A15 V3Si [Pm-3n] (element: N) was studied in r2SCAN, where its mean binding energy of N in the voids equals 2.10 eV per atom, its swelling on filling with N equals 13.7 % and its energy above rivals once filled with N equals 84 meV per atom.
Within PBE, CsAl2I7 [Fdd2] is found to have a calculated band gap of 3.5 eV.
Within PBE, CrMoF6 [R-3] is found to have a formation energy of -2.4 eV/atom.
Within r2SCAN, Cs3RhTl4 [Cccm] is found to have a volume of 39 Å³/atom.
Within HSE06+D3, silicon disulfide [R3] is found to have a net magnetic moment of 0.0 μB/atom.
Within r2SCAN+rVV10, Cs2P2S6 [Immm] is found to have a volume of 29 Å³/atom.
NdInSb2 [C2221] was studied in r2SCAN+rVV10 (remark: 4f levels left out), where its calculated band gap equals 0.0 eV.
Within PBE, SmAsS [Pnma] is found to have a formation energy of -1.6 eV/atom.
Within PBE, magnesium silicide [P31m] is found to have a formation energy of 0.0 eV/atom. As measured, Mg2Si (cubic, Fm-3m) has a formation enthalpy of -63.59 kJ/mol.
YNi2Al5 [Immm] was studied in r2SCAN, where its net magnetic moment equals 0.0 μB/atom.
Within r2SCAN, ScIrS3 [Pnma] is found to have a formation energy of -1.2 eV/atom.
AgNbO3 [Im-3] was studied in r2SCAN, where its formation energy equals -2.1 eV/atom.
La2Ru3Rh [R-3m] was studied in PBEsol, where its density equals 10.34 g/cm³ and its states at Fermi level equals 1.02 per eV per atom.
CsAu3Te2 [R3m] was studied in HSE06, where its calculated band gap equals 2.1 eV.
Within r2SCAN, Be3Hf2O7 [P-421m] is found to have a volume of 9 Å³/atom.
LuBi2U3Te3 [P63/mcm] was studied in r2SCAN+rVV10, where its volume equals 29 Å³/atom.
potassium hexabromostannate [Pc] was studied in r2SCAN+rVV10, where its formation energy equals -1.3 eV/atom. Measurements on K2SnBr6 (phase not stated) find a formation enthalpy of -1218 kJ/mol (298 K).
Within r2SCAN, CsFe(SO4)2 [P-3] is found to have a volume of 15 Å³/atom.
TlCu2VO4 [P-421c] was studied in PBEsol, where its formation energy equals -1.3 eV/atom.
ordered Rb0.75Li0.25BeAs [P21/m] was studied in r2SCAN+rVV10, where its net magnetic moment equals 0.0 μB/atom.
Within r2SCAN, Zr2FeSb2 [Pmc21] is found to have a density of 7.42 g/cm³, an energy above competing phases of 75 meV/atom, a cohesive energy of 4.80 eV/atom and a states at Fermi level of 0.56 per eV per atom.
Hf5Au4Al [P4/n] was studied in PBE, where its volume equals 20 Å³/atom.
Cs2SnS3 [C2/m] was studied in r2SCANh, where its net magnetic moment equals 0.0 μB/atom.
Within r2SCAN, Sr2CaIrO6 [P21/c] is found to have a density of 6.07 g/cm³, an energy above competing phases of -42 meV/atom and a cohesive energy of 5.35 eV/atom.